Simulation summary

Mg3Zn2 (P4_2/mnm, tetragonal) by r²SCAN → DOS at the Fermi level 0.34 per eV per atom
ZrTiSbP (P-6m2, hexagonal) by r²SCAN → DOS at the Fermi level 0.30 per eV per atom
Ti3GaAl2 (Cmmm, orthorhombic) by r²SCAN → DOS at the Fermi level 0.73 per eV per atom
Cu3S2 (Cm) by r²SCAN → DOS at the Fermi level 0.49 per eV per atom
Zr2Tc (Cmcm, orthorhombic) by r²SCAN → DOS at the Fermi level 0.67 per eV per atom
Y2NiSi3 (Fmmm, orthorhombic) by r²SCAN → DOS at the Fermi level 0.43 per eV per atom
Pd5AuIn4 (P4/mmm, tetragonal) by r²SCAN → DOS at the Fermi level 0.32 per eV per atom
Li2Ce2Ge3 (Cmcm, orthorhombic) by r²SCAN → DOS at the Fermi level 0.32 per eV per atom